Computed values

compound, symmetry, system, theory, remark, magnetic moment [μB per atom]
Co2Ag2Cu3, R3m, at 3 GPa, DFT-PBEsol, doubtful, 0.46
Sn2Cr, No. 180, "(0001) in-plane biaxial strain of +1.5%, no out-of-plane cell relaxation", optB88-vdW, -, 0.84
CuFeSe3, No. 148, -, DFT-PBEsol, -, 0.00
Co2Cu4Al, C2/m, -, DFT-PBEsol, -, 0.24
NiSr3O4, No. 167, -, DFT-r2SCAN, -, 0.25
Ag8V, No. 139, magnetic moments reversed on every other (110) plane, DFT-PBEsol, -, 0.00
Al2Cu2Co, No. 139, -, AM05, -, 0.30
Co4NiGe2, No. 166, (0001) in-plane biaxial strain of +0.75%, DFT-r2SCAN, -, 0.39
PtTbSb, No. 216, -, BEEF-vdW, -, 1.97
CoAg2Cu2, I4/mmm, -, mTASK, -, 0.38
CrTi2Te4, C2/m, spins up-up-down, DFT-HSE06, -, 0.10
MoTe2F, No. 166, in the unit cell of CrTe2F, WC, -, 0.26
CrSrF4, No. 140, magnetic moments reversed on every other (101) plane, DFT-HSE06, -, 0.00
Pt5NiRh4, No. 156, -, DFT-r2SCAN, -, 0.84
Ti2CoPt2CuAl2, P-4m2, -, DFT (LDA), not the ground state, 0.18
C12H14MnN4O14, No. 2, at 1 gigapascals, r²SCAN+rVV10, -, 0.11
CrVW3N5, No. 160, -, DFT-HSE06, not the ground state, 0.49
NiPdCo4, No. 187, -, r²SCAN+rVV10, -, 1.40
1T-VTe2, No. 164, magnetic moments reversed on every other (10-11) plane, rev-vdW-DF2, -, 0.00
Al2Cu4NbTi, No. 123, (001) in-plane biaxial strain of +2%, vdW-DF-cx, doubtful, 0.09
Cr2HfZr2S8, C2/m, -, DFT-HSE06, -, 0.49
Al2Fe3Mn, No. 164, -, DFT-PBEsol, doubtful, 0.21
NiPtFe6, No. 225, -, DFT-PBEsol, -, 2.06
W2FeB2, P4/mbm, "+1.5% uniaxial strain along [001], other dimensions held", PBEsol+SOC, -, 0.33
Hf2CrNi, P4/mmm, -, OFR2, -, 0.20
UIn3, Pm-3m, -, mBEEF, -, 0.00
InRh2Pu2, No. 127, "+3% shear, axes [110] and [001]", DFT-PBEsol, -, 1.96
HfTi2Cr2N5, R3m, -2.4% biaxial strain in the (10-10) plane, DFT-PBEsol, -, 0.37
MnAgF3, No. 221, -, r²SCAN+SOC, -, 0.98
FeNbTa4, No. 12, -, rMS-RPBEl, -, 0.06
Fe2RhRuP4, No. 6, -, LAK, doubtful, 0.05
VMgO3, No. 63, (010) in-plane biaxial strain of -3%, PBEsol+SOC, -, 0.20